1. free-standing (010) slab of polar orthorhombic (Pca21) HfO2 with 6 cation layers, polar axis c, with 1 × (O replaced by 2 F) on each face per 26 Å² cell: HSE06 on r2SCAN+rVV10 geometries (remark: not checked against measurements) surface energy γ (mean of both faces, relative to the crystal and free HF and H2O at 0 K) 0.4 J/m², E − E_ref (ref.: bulk monoclinic P21/c with isolated HF and H2O at 0 K) 181.6 meV per cation, bulk energy difference ΔE, parent phase minus monoclinic (P21/c) phase 72.4 meV per cation, E_sub per substitution of 2 F for one O on the pristine slab, using HF and producing H2O (negative when energetically favoured) -2.513 eV, absolute value of the vacuum-level discontinuity across the film 0.01 eV, ionisation energy change ΔIE from the bare film (bulk band-edge reference, two-face average) 1.33 eV
2. free-standing (101) slab of polar orthorhombic (Pca21) Hf0.5Zr0.5O2 with 8 cation layers, polar axis c, Hf and Zr in alternate planes, at -3% biaxial strain, with 1 × (OH⁻ added on the positive face and H⁺ added on the negative face) per 35 Å² cell: LDA on r2SCAN+rVV10 geometries (remark: not checked against measurements) surface energy γ (mean of both faces, relative to the equally strained crystal and free H2O at 0 K) 1.2 J/m², energy relative to the bulk monoclinic (P21/c) phase without strain and free H2O at 0 K 410.1 meV per cation, energy of the equally strained parent crystal relative to the unstrained bulk monoclinic (P21/c) phase 78.1 meV per cation
3. free-standing (011) slab of polar orthorhombic (Pca21) ZrO2 with 8 cation layers, polar axis c, at +1.5% biaxial strain, with 1 × (OH⁻ added on the positive face and H⁺ added on the negative face) per 39 Å² cell: one-shot HSE06 on r2SCAN+rVV10 orbitals and geometries (remark: not checked against measurements) surface energy γ (mean of both faces, relative to the equally strained crystal and free H2O at 0 K) 1.1 J/m², energy relative to the bulk monoclinic (P21/c) phase without strain and free H2O at 0 K 404.5 meV per cation, energy of the equally strained parent crystal relative to the unstrained bulk monoclinic (P21/c) phase 80.6 meV per cation